Computed values

Task: estimate the HSE06+D3(BJ) result for CCl2F3I (Cmce) (-2.4% uniaxial strain along [001]) (remark: doubtful: the result may have an error that comes from the set-up or the analysis).
Answer: me* 1.60 m_e

Q: What does DFT-LDA give for C6H6In2F2Se4 (P-1) (at 1 GPa)?
A: The calculated band-gap energy is 2.59 eV.

Task: estimate the rMS-RPBEl result for SnHgCuAuTe4 (I-4).
Answer: calculated band-gap energy 0.00 eV

Task: estimate the r2SCAN meta-GGA result for HfSTe (R-3m) (remark: doubtful: the gap is so narrow that the bands may be crossed or inverted).
Answer: calculated direct band gap 0.782 eV

Q: What does DFT (PBEsol) give for the barium yttrium iron oxide Ba2YFe3O8 (P4/mmm)?
A: The magnetic moment is 0.76 μB per atom.

Task: estimate the r2SCAN meta-GGA result for V3Pt5 intermetallic (P4/mmm).
Answer: bulk modulus B0 256 GPa

Q: What does DFT (PBEsol) give for Li3TaSe4 (I-42m)?
A: The calculated direct band gap is 2.483 eV.

Q: What does DFT (PBEsol) give for the palladium cobalt nickel germanide PdCo2NiGe4 (Pm)?
A: The V/N is 13.6 Å3/atom.